Computed values

At the RPBE at r2SCAN's lattice level, an Al–B defect pair (Al_{Si}–B_{C}) in 4H-carborundum (4H structure, net charge +4, C3v-symmetric geometry) shows an average distance between the defect B atom and 4 neighboring C atoms of 1.760 angstrom.